{"compound": "amorphous InGaZnO4 network", "system": "one Ne atom, at one cell's bottleneck, in a ring of 2 Ga, 2 In, 1 Zn and 5 O atoms, centred 1.79 Å from the nearest atom of the undisturbed glass, closest contact Ne to O 2.31 Å, at the transition state", "method": "r2SCAN+rVV10", "remark": "a learned potential made the glass; bonds of the glass change", "neon partial charge from Bader analysis [e]": -0.07, "maximum displacement d_max of any glass atom [Å]": 1.75, "distortion energy of the glass matrix [eV]": 0.94, "deformation energy E_def remaining after guest removal [eV]": 0.45}